Computed values

When the N(O)–In(Sn) complex in alpha-SnO (charge 0, Cs symmetry) is calculated with HSE06 at r2SCAN's lattice, the mean separation of the defect's nitrogen atom from 3 neighbouring tin atoms is 2.157 Å.